DFT results

HSEsol run on AgAtMg26Se26 [F-43m, #216] finished: E_form = -1.34 eV atom⁻¹
LDA run on Ti2AuC [P4/nmm] finished: E_form = -0.68 eV atom⁻¹
r2SCAN+rVV10 run on MgSb2Te2 [R-3m] finished: E_form = -0.29 eV atom⁻¹
r2SCAN+D4 run on Ge3Sb2Se6 [P3m1] finished: E_form = -0.19 eV atom⁻¹
r2SCAN+rVV10 run on CdS2Zn [Cmmm, #65] finished: E_form = -0.82 eV atom⁻¹
r²SCAN run on Ge2Ir [Fm-3m, #225] finished: E_form = -0.22 eV atom⁻¹
r2SCAN+rVV10 run on F12ILiO4Zn6 [Pmmm, #47] finished: E_form = -2.13 eV atom⁻¹
r2SCAN+rVV10 run on Cs2GaSSe4Ta [C2, #5] finished: E_form = -1.20 eV atom⁻¹
r²SCAN run on ZrSi [I41/amd] finished: E_form = -0.97 eV atom⁻¹ [measured: ZrSi (FeB type, Pnma): formation enthalpy = -37 kcal/mol (298 K)]
r2SCAN+rVV10 run on Ba3AsCl3 [Pm-3m] finished: E_form = -2.40 eV atom⁻¹
r²SCAN run on Al14AuPt3Ti2 [P4mm, #99] finished: E_form = -0.67 eV atom⁻¹
r²SCAN run on Ag2BGaO4 [Pc, #7] finished: E_form = -1.46 eV atom⁻¹